formula & space group & theory & Debye temperature from elastic wave velocities [K] \\
\hline
RbCsCd2As2 & P-3m1 & hybrid DFT (HSE06) & 194.1 \\